First-principles data

Task: estimate the HSE06+D3 result for F2O [I41/amd] (pressurized to 2 GPa).
Answer: mass per unit volume 2.109 g/cc

Task: estimate the r2SCAN meta-GGA result for TiSiO4 [F-43m] (+1.5% biaxial strain in the (001) plane).
Answer: mass per unit volume 1.875 g/cc, average nearest-neighbor distance ⟨d_NN⟩ 1.653 angstrom, distance from titanium to the closest atom in its first coordination shell 1.806 angstrom, d_max from Ti to its first coordination shell 1.806 angstrom and strain perpendicular to the (001) plane -2.277 %

Task: estimate the DFT (PBEsol) result for intermetallic Sc4FeRu3 [Im-3m].
Answer: mass per unit volume 7.107 g/cc, average nearest-neighbor distance ⟨d_NN⟩ 2.734 angstrom, a-axis length 6.315 angstrom, average distance between Fe and its 8 nearest neighbours 2.734 angstrom and average distance between Ru and its 8 nearest neighbours 2.734 angstrom

Q: What does r2SCAN meta-GGA give for GeMgO6Te [P312]?
A: The mass per unit volume is 5.471 g/cc, the average nearest-neighbor distance ⟨d_NN⟩ is 1.929 angstrom, the a-axis length is 4.969 angstrom, the cell length c is 4.550 angstrom and the ⟨d⟩ from the Mg site to its 6 NNs is 2.159 angstrom.

Q: What does HSE06 hybrid DFT give for AlCOY [R-3m]?
A: The mass per unit volume is 4.502 g/cc, the average nearest-neighbor distance ⟨d_NN⟩ is 2.035 angstrom, the a-axis length is 3.452 angstrom, the cell length c is 30.85 angstrom and the ⟨d⟩ from the Y site to its 6 NNs is 2.403 angstrom.

Task: estimate the r2SCAN meta-GGA result for ordered Ga0.2Sc0.4In0.4N [C2/m].
Answer: mass per unit volume 6.581 g/cc, average nearest-neighbor distance ⟨d_NN⟩ 2.212 angstrom, a-axis length 10.65 angstrom, cell parameter along the b axis 3.207 angstrom, cell length c 7.805 angstrom and ∠(a, c) of the conventional cell 119.6 degrees

Q: What does r2SCAN meta-GGA give for ordered NaAuBaTe0.5Se1.5 [P1]?
A: The mass per unit volume is 5.688 g/cc, the average nearest-neighbor distance ⟨d_NN⟩ is 2.728 angstrom, the a-axis length is 5.128 angstrom, the cell parameter along the b axis is 7.544 angstrom, the cell length c is 8.414 angstrom and the average Se nearest-neighbor distance is 2.432 angstrom.

Q: What does DFT (PBEsol) give for As2GaIn2Sb [I-4m2]?
A: The mass per unit volume is 5.583 g/cc, the average nearest-neighbor distance ⟨d_NN⟩ is 2.602 angstrom, the a-axis length is 4.310 angstrom, the cell length c is 18.28 angstrom and the ⟨d⟩ from the In site to its 4 NNs is 2.705 angstrom.

Q: What does r2SCAN meta-GGA give for the chromium nitride Cr3N2 [R-3m]?
A: The mass per unit volume is 7.006 g/cc, the average nearest-neighbor distance ⟨d_NN⟩ is 1.968 angstrom, the a-axis length is 2.651 angstrom, the cell length c is 21.49 angstrom and the average distance from the Cr site to its first coordination shell is 1.989 angstrom.

Q: What does r2SCAN meta-GGA give for Pt2CuAl [I4/mmm]?
A: The mass per unit volume is 14.49 g/cc, the average nearest-neighbor distance ⟨d_NN⟩ is 2.637 angstrom, the a-axis length is 4.009 angstrom, the cell length c is 6.854 angstrom and the min. NN distance for Pt is 2.637 angstrom.

Q: What does r2SCAN meta-GGA give for ordered Ba1.5Sr0.5HfSe0.5S3.5 [P1]?
A: The mass per unit volume is 4.449 g/cc, the average nearest-neighbor distance ⟨d_NN⟩ is 2.596 angstrom, the a-axis length is 6.796 angstrom, the cell parameter along the b axis is 6.853 angstrom, the cell length c is 9.869 angstrom and the average S nearest-neighbor distance is 2.391 angstrom.

Task: estimate the r2SCAN meta-GGA result for Pb2ZnSn2S5 [R-3m].
Answer: mass per unit volume 6.184 g/cc, average nearest-neighbor distance ⟨d_NN⟩ 2.838 angstrom, a-axis length 4.046 angstrom, cell length c 49.86 angstrom and ⟨d⟩ from the Zn site to its 6 NNs 2.673 angstrom

Task: estimate the HSE06 hybrid DFT result for SrCaZr2N4 [P4mm].
Answer: mass per unit volume 4.629 g/cc, average nearest-neighbor distance ⟨d_NN⟩ 2.142 angstrom, a-axis length 3.997 angstrom, cell length c 8.224 angstrom and ⟨d⟩ from the Zr site to its 5 NNs 2.125 angstrom

Q: What does r2SCAN meta-GGA give for Ge2HfN4 [I-42d]?
A: The mass per unit volume is 7.716 g/cc, the average nearest-neighbor distance ⟨d_NN⟩ is 1.882 angstrom, the a-axis length is 7.286 angstrom, the cell length c is 6.159 angstrom, the average distance between Hf and its 8 nearest neighbours is 2.463 angstrom and the average distance between Ge and its 8 nearest neighbours is 2.473 angstrom.

Q: What does r2SCAN meta-GGA give for YGaF6 [Fm-3m] (-1% biaxial strain in the (001) plane)?
A: The mass per unit volume is 3.455 g/cc, the average nearest-neighbor distance ⟨d_NN⟩ is 1.909 angstrom, the distance from yttrium to the closest atom in its first coordination shell is 2.147 angstrom, the d_max from Y to its first coordination shell is 2.172 angstrom and the strain perpendicular to the (001) plane is 0.201 %.

Task: estimate the r2SCAN meta-GGA result for CdHg2In3S3Sb3 [Cm].
Answer: mass per unit volume 5.920 g/cc, average nearest-neighbor distance ⟨d_NN⟩ 2.613 angstrom, a-axis length 7.731 angstrom, cell parameter along the b axis 13.43 angstrom, cell length c 7.578 angstrom and ∠(a, c) of the conventional cell 109.8 degrees